DFT results

compound; system; functional; remark; result
CH₃CH(CH₃)CH₃ on Ru(101̄5); -; rev-vdW-DF2; -; C-C bond length within the adsorbate 1.53 Å
W(C2H4)Br adsorbed on W(110); -; rev-vdW-DF2; -; C-C bond length within the adsorbate 1.53 Å
Mo(C₂H₅)F₂ on Mo(110); -; rev-vdW-DF2; -; "C-C bond length within the adsorbate 1.53 Å; longest Mo-F bond length within the adsorbate 2.13 Å"
Al(C₂H₅)Br adsorbed on an aluminum-terminated γ-TiAl(110) slab; -; rev-vdW-DF2; -; C-C bond length within the adsorbate 1.54 Å
cyclo[CH2CH2CH2CH2CH2CH2] adsorbed on Si-terminated tetragonal WSi2(112); -; rev-vdW-DF2; -; C-C bond length within the adsorbate 1.53 Å
Al(N(CH3)2)(Me-amd) adsorbed on Al/Rh-terminated RhAl(110); Me-amd: N,N'-dimethylacetamidinate; rev-vdW-DF2; -; C-C bond length within the adsorbate 1.49 Å
BHOCH(CH₂N(CH₃)₂)(CH₃) on Ni(111); -; rev-vdW-DF2; -; "C-C bond length within the adsorbate 1.52 Å; C-N bond length within the adsorbate 1.49 Å"
AlH₂(N,N′-dimethylacetamidinate) adsorbed on Al/Ir-terminated IrAl(110); Me-amd: N,N'-dimethylacetamidinate; rev-vdW-DF2; a bond is so stretched that an adsorbate may be little more than its pieces; C-C bond length within the adsorbate 1.49 Å
cyclo[CH2CH2CH2CH2CH2CH2] adsorbed on Mo/N-terminated β-Mo2N(001); -; rev-vdW-DF2; -; C-C bond length within the adsorbate 1.53 Å
[CH3][N]1[SiH]2[N]([CH3])[C]12[CH3] adsorbed on Co(0001); -; rev-vdW-DF2; some starts fell apart, so it may be short-lived; C-C bond length within the adsorbate 1.49 Å
C6H6 adsorbed on Si-terminated C54-TiSi2(111); -; rev-vdW-DF2; -; C-C bond length within the adsorbate 1.40 Å
CH₃CH₂CH₃/Al₃Ta(110) (Al-terminated); -; rev-vdW-DF2; -; C-C bond length within the adsorbate 1.53 Å